Simulation summary

| Formula | Space group | Case | Method | Result |
|---|---|---|---|---|
| CuSrSbOSe2 | P2_1/m, #11 | Cu vacancy defect (Vac_Cu), in the growth limit that most favours this defect | r2SCAN with HSE06 band edges | formation energy with the Fermi level at midgap -0.19 eV |
| Hf0.857Pt0.143Se2 | P-3m1 | random alloy | r2SCAN+rVV10 | mean first-shell distance R for Hf–Se pairs 2.67 Å; mean first-shell distance R for Pt–Se pairs 2.56 Å |